r²SCAN+U gives CaGeVO5 [C2/c] (remark: elastically unstable) an elastic constant (C46) of 43.6 GPa.

r²SCAN with spin–orbit coupling predicts that SnAg2Cs2Te4 [Fmm2] has a valence spin splitting of 0.00 meV, a valence spin splitting coefficient α of 0.11 eV Å, a conduction spin splitting of 8 meV and a conduction spin splitting coefficient α of 0.19 eV Å.

DFT (r2SCAN) predicts that InPt4Y [F-43m] has a permittivity at 633 nm (ε1) of 8.5 and a permittivity at 633 nm (ε2) of 27.

DFT (r2SCAN) predicts that SnGaBiO5 [C2/c] has a field gradient Vzz (Bi) of 42.4 ×10²¹ V/m², a field gradient's asymmetry (Bi) of 0.68, a quadrupole coupling size (Bi) of 433 MHz, a highest NQR line (Bi) of 69.4 MHz, a field gradient Vzz (Ga) of 3.10 ×10²¹ V/m² and a field gradient's asymmetry (Ga) of 0.29.